Computed values

DFT-PBEsol gives the polar Pca2₁ phase of Hf0.5Zr0.5O2 with 3.12 cat.% Mg and compensating vacancies on 1.56% of O sites (epitaxially strained to the (111) plane of the polar phase at +1% biaxial strain, in its own lowest-energy orientation, single Zr16Hf15MgO63 SQS) (remark: not checked against measurements) a shortest pseudocubic lattice parameter of 5.059 Å, an intermediate axis length of the pseudocubic unit cell of 5.080 Å and a longest pseudocubic axis of 5.258 Å.